DFT results

C3H4O2N2 (C2/c, No. 15); r²SCAN+rVV10; density 1.79 g/cc; energy above the lowest-energy combination of other phases 94 meV atom⁻¹; atomization energy per atom 4.87 eV atom⁻¹
Hf5Sb3 (P63/mcm), (11-22) surface; r²SCAN; WF 3.73 eV
wurtzite-stannite copper zinc germanium sulfide (Pmn21, No. 31); r²SCAN; bulk modulus B0 82 GPa
In3CrO6 (R-3); r²SCAN; ΔEf -1.99 eV atom⁻¹